Computed values

H-covered Si(001)-2×1, band of the twist of GeH2 bonded to two Si (mixed with the wag of GeH2 bonded to two Si; one mode per cell) at the reacting site before the step H* + H* → H2(g) (with one atom from each of two neighbouring top atoms that aren't dimerised (SiH-H and GeH-H); each site atom also has an outer H), 2.4 nm² cell by rev-vdW-DF2 -> harmonic wavenumber 549 cm-1
hydroxylated monoclinic HfO2(-111) with terminal and bridging OH densities of 2.3 and 2.3 nm⁻² respectively, band of the O-H stretch of hydrogen-bonded OH bonded to two Hf (one mode per cell) at the reacting site before the step OH* + CF3COOH → O2CCF3* + H2O, 1.3 nm² cell by rev-vdW-DF2 (remark: such values missed their lab check in r2SCAN+rVV10) -> harmonic wavenumber 2949 cm-1
gaseous CoCl(OH), name: chloro(hydroxo)cobalt by ωB97X-D3(BJ) -> harmonic wavenumber (mode 1 of 6 in ascending order) 112 cm-1, harmonic wavenumber (mode 2 of 6 in ascending order) 167 cm-1, harmonic wavenumber (mode 3 of 6 in ascending order) 393 cm-1, harmonic wavenumber (mode 4 of 6 in ascending order) 477 cm-1, harmonic wavenumber (mode 5 of 6 in ascending order) 756 cm-1, harmonic wavenumber (mode 6 of 6 in ascending order) 3958 cm-1
gaseous SnHI2⁺, singlet, cation of: hydridodiiodotin by ωB97X-D3(BJ) -> harmonic wavenumber (mode 1 of 6 in ascending order) 62 cm-1, harmonic wavenumber (mode 2 of 6 in ascending order) 233 cm-1, harmonic wavenumber (mode 3 of 6 in ascending order) 290 cm-1, harmonic wavenumber (mode 4 of 6 in ascending order) 369 cm-1, harmonic wavenumber (mode 5 of 6 in ascending order) 551 cm-1, harmonic wavenumber (mode 6 of 6 in ascending order) 2042 cm-1